- body-centered cubic rubidium, at 4 GPa: DFT (r2SCAN) density of states within about 0.2 eV of the Fermi level 0.894 states/eV per atom, mean Fermi velocity 6.170 10⁵ m/s
- Ta3HfC4 in I4/mmm: DFT-PBEsol density of states within about 0.2 eV of the Fermi level 0.283 states/eV per atom, shear modulus (Hill average) 222.8 GPa, Young's modulus (Hill average) 543.1 GPa, elastic constant C11 712.4 GPa, elastic constant C12 129.3 GPa, elastic constant C13 124.2 GPa
- CuZnSTe in R3m: r2SCAN+D3(BJ) density of states within about 0.2 eV of the Fermi level 0.584 states/eV per atom, mean Fermi velocity 4.268 10⁵ m/s
- A15 V3Au: DFT (r2SCAN) density of states within about 0.2 eV of the Fermi level 1.601 states/eV per atom